manganese(III) phosphate (space group #63) / DFT (PBEsol) (remark: doubtful: it includes the strain energy of another functional's geometry) / heat of formation: -2.04 eV/atom
Au3Ag2In2Bi3 (space group #12), +4.5% shear strain between [100] and [010] / DFT (PBEsol) / energy relative to the unstrained structure: 3.017 meV per atom / shear stress τ: 0.819 GPa
TiSiC2 (space group #160), -0.75% biaxial strain in the (0001) plane / PET-OMat-S+D3(BJ) (machine-learned potential) / atomic volume: 11.5 Å³/atom
antiperovskite Ti3AlN, +1% uniaxial strain along [110] / SevenNet-l3i5 (machine-learned potential) / frequency of the lowest Γ-point optical mode (negative values denote imaginary frequencies): 165.7 1/cm
ordered GaAs0.75Sb0.25 (space group #8) / r2SCAN+D4 / atomic volume: 23.9 Å³/atom
ZrTa2C3 (space group #15) / DFT (PBE) / crystallographic density Dx: 11.52 g/cc / mean NN distance: 2.249 angstrom / unit-cell parameter a: 5.573 angstrom / b lattice parameter: 9.645 angstrom / c-axis length: 5.565 angstrom / conventional unit cell angle β: 109.5 deg
Hf3VO8 (space group Amm2) / DFT (LDA) / atomic volume: 10.1 Å³/atom
Co4Hf4Si7 (space group #139), -1% uniaxial strain along [001] / DFT (PBEsol) / atomic volume: 13.4 Å³/atom
ordered In0.5Ga0.5Sb (space group #156) / PBE0 (remark: doubtful: the run may have ended in a false, metastable or unconverged electronic or spin state) / theoretical VBM–CBM gap: 0.00 eV; vs measured: In0.5Ga0.5Sb (alloy, F-43m): band gap = 0.43 eV
Li2CdPb (space group #225), on the lattice of Li2MgPb / DFT (PBEsol) / theoretical VBM–CBM gap: 0.00 eV
ordered In0.5Ga0.25Al0.25Sb (space group #8) / DFT (PBEsol) (remark: doubtful) / G_VRH: 22.29 GPa / Hill Young's modulus EH: 57.58 GPa / VRH Poisson's ratio: 0.292 / calculated Vickers hardness (empirical relation): 3.365 GPa / isotropic aggregate VP: 3.775 km/s / polycrystalline transverse sound velocity: 2.047 km/s
PbZnTe2 (space group #115) / revPBE+D3 / theoretical minimum direct band gap: 1.467 eV
Sn3GeO8 (space group Pmmm) / DFT (PBE) (remark: doubtful: it includes the strain energy of another functional's geometry) / total-energy difference E − E(ordered Immm): 19.42 meV per atom
PtCuAl4 (space group #123), at 2 GPa / DFT (LDA) / theoretical VBM–CBM gap: 0.00 eV
BaPbHfZrO6 (space group I-4) / mBJ / directionally averaged hole effective mass (harmonic mean): 1.367 mₑ
CSi7 (space group Cm), +1.5% biaxial strain in the (001) plane / DFT (PBEsol) / first-shell C bond distance (max.): 2.104 angstrom / out-of-plane strain normal to (001): -1.101 %